crystal & space group & case & method & result \\
\hline
In$_4$Al$_2$P$_3$As$_3$ & No. 156 & on the lattice of In4Ga2P3As3 & DFT-PBEsol & compression modulus 66 GPa \\
InGa6Sb7 & R3 & - & hybrid DFT (HSE06) & theoretical bandgap energy 0.63 eV \\
ordered Mg$_{1.5}$Zn$_{0.5}$Pd & No. 65 & - & DFT (r2SCAN) & mass per unit volume 6.024 g cm⁻³; mean nearest-neighbour distance 2.729 Å; lattice constant a 4.431 Å; b-axis lattice constant 13.36 Å; unit-cell edge length c 3.269 Å; average Pd-site bond length (14 nearest neighbors) 2.940 Å \\
SnBr$_2$ & No. 164 & - & BEEF-vdW & compression modulus 12 GPa \\